Computed values

Q: What does r2SCAN+rVV10 give for P2S6Si [R3]?
A: The in-plane (ab) hole effective mass is 1.3 m_0 and the hole mass parallel to the c-axis is 8.0 m_0.

Task: estimate the DFT (r2SCAN) result for As2CaLi4 [R-3m].
Answer: in-plane (ab) hole effective mass 0.37 m_0 and hole mass parallel to the c-axis 1.7 m_0